DFT results

LuPtGa (P6̄2m, hexagonal) by r2SCAN -> density 13.06 g/cm³, energy above competing phases 18 meV/atom, cohesive energy 5.45 eV/atom, states at Fermi level 0.69 per eV per atom
cubic perovskite LiSrF₃ by r²SCAN0 -> net magnetic moment 0.00 μB per atom
P₂OSF₄ (P2₁/m, monoclinic) by r²SCAN+rVV10 -> density 2.34 g/cm³, energy above competing phases 86 meV/atom, cohesive energy 4.13 eV/atom
3R-zirconium dichloride by diffusion Monte Carlo on cohesion (with LDA's fixed nodes, against r²SCAN+rVV10) -> correction by diffusion Monte Carlo to the cohesive energy -0.08 eV per atom
CrWMo₂O₆ (R3, rhombohedral) by r²SCAN+U -> largest atomic moment 2.44 μB, magnetisation 0.00 T, lead of parallel spins over the best other order -217 meV per magnetic atom
NiBi₂ (C2/m, monoclinic) by PBEsol -> volume 23.1 Å³ per atom
NaLuO2 (R3m) by HSE06 -> volume 13.3 Å³ per atom
AgBSeS (I2₁2₁2₁, orthorhombic) by r²SCANh -> formation energy -0.26 eV per atom
NiPS (P2₁/c, monoclinic), start: r²SCAN by G0W0@r²SCAN -> least direct gap by G0W0 from r2SCAN 0.93 eV
Hf₅CoSi₄ (P4/mnc, tetragonal) by r2SCAN -> largest atomic moment 1.81 μB, magnetisation 0.14 T, size of the spin polarisation at Fermi level 5 %, lead of parallel spins over the best other order 8 meV per magnetic atom
Na₂LiAlF₆ (P2₁/c, monoclinic) by r2SCAN -> density 3.11 g/cm³, energy above competing phases 0 meV/atom, cohesive energy 4.70 eV/atom
Tl₂MgO₄ (P4₁22, tetragonal) by r2SCAN -> formation energy -1.39 eV per atom
CsLiMn₂As₂ (P4/nmm, tetragonal) by r²SCAN+rVV10 -> formation energy -0.68 eV per atom
BeB₂O₄ (R3̄, rhombohedral) by HSE06 -> formation energy -2.62 eV per atom
RhSi₅C₄ (P4̄m2, tetragonal) by PBE -> density 4.34 g/cm³, energy above competing phases 257 meV/atom, cohesive energy 6.07 eV/atom, states at Fermi level 0.43 per eV per atom
SrCr₃O₄ (Pm3̄n, cubic) by r²SCAN+U -> volume 12.1 Å³ per atom